1. orthorhombic silicon dioxide (SiO₂) (space group C222₁), [001] axis strained uniaxially by +1.5%: r2SCAN+D3(BJ) static dielectric constant 3.9 [expt.: unstrained SiO2 (phase not stated): static permittivity 3.9]
2. Tl2SnPbBr6 (space group R3): r²SCAN static dielectric constant 34.2
3. monoclinic GaAl₃PAs₃ (space group Cm), (010)-plane biaxial strain: -1%: GGA-PBEsol static dielectric constant 11.9
4. monoclinic Mg₄BiPN₆ (space group Cm): r²SCAN static dielectric constant 10.0